According to optB88-vdW on rev-vdW-DF2 geometries, an ordered monolayer of the phosphonic acid C4H11O3P (R-PO(OH)2 → RPO3H* + H*, R = butyl, H* on a surface anion) on adsorbate-free GaN(10-10) (3.04 molecules per nm², 1 per cell) (remark: not checked against measurements; protons moved, so the layer isn't quite the equation's product) has a monolayer formation energy per molecule from the uncoated substrate and the vapor (negative values favorable) of -5.72 eV.
According to BEEF-vdW on rev-vdW-DF2 geometries, an ordered monolayer of the amine C4H11N (R-NH2 → RNH2*, R = butyl) on bare Cu(110) (5.58 molecules per nm², 1 per cell) (remark: not checked against measurements; a thicker slab binds a little more weakly) has a monolayer formation energy per molecule from the uncoated substrate and the vapor (negative values favorable) of -0.64 eV.